DFT results

According to r2SCAN, Ba2NdReO6 (C2/m) has a density of 7.48 g/cm3 and an energy relative to the most stable decomposition products of 15 meV/atom.

According to r2SCAN, Sn2Nb2O7 (P2/c) has a density of 5.15 g/cm3, an energy relative to the most stable decomposition products of 35 meV/atom and a cohesive energy of the solid of 5.91 eV/atom.

According to r2SCAN, Fe10Si6B (P-31m) has a density of 6.66 g/cm3, an energy relative to the most stable decomposition products of 6 meV/atom, a cohesive energy of the solid of 5.02 eV/atom and a density of states at the Fermi energy of 0.51 per eV per atom.

According to r²SCAN+U, FeCrTeO6 (P42nm) has a density of 5.76 g/cm3 and an energy relative to the most stable decomposition products of 2 meV/atom.

At the r2SCAN level, Y(BF4)3 (P63/m) shows a density of 3.03 g/cm3, an energy relative to the most stable decomposition products of -46 meV/atom and a cohesive energy of the solid of 5.49 eV/atom.

According to r2SCAN, NiAs-type TiSb (P63/mmc) has a density of 6.39 g/cm3, an energy relative to the most stable decomposition products of -54 meV/atom, a cohesive energy of the solid of 4.18 eV/atom and a density of states at the Fermi energy of 0.77 per eV per atom.

According to r2SCAN, W3Al (Fm-3m) has a density of 15.46 g/cm3, a cohesive energy of the solid of 6.73 eV/atom and a density of states at the Fermi energy of 0.793 per eV per atom.

According to r2SCAN, BiAlO4 (P2/c) has a density of 7.64 g/cm3 and a cohesive energy of the solid of 4.75 eV/atom.